Calculated properties

RuCuZnSn (space group F-43m) / r²SCAN (remark: doubtful: differences from other cells or methods may come from unequal k-meshes, smearings or other settings) / min. optical phonon freq. at Γ (imag. as negative): 118.2 1/cm
TlGa3Al2P6 (space group P3m1) / r²SCAN (remark: doubtful) / mean clamped-ion dielectric constant: 9.230 / long-wavelength index of refraction (isotropic average): 3.038